Calculated properties

intermetallic Na₂CdIn (F4̄3m); DFT-r2SCAN; net magnetic moment: 0.00 μB per atom
intermetallic Hf₄NiBi₂ (I4/mcm); DFT-r2SCAN; net magnetic moment: 0.00 μB per atom
intermetallic Ac₂Hg₂Sn₃ (Cmmm); DFT-r2SCAN; net magnetic moment: 0.00 μB per atom
GeSiTe₃ (P2₁/c); r2SCAN+D4; net magnetic moment: 0.00 μB per atom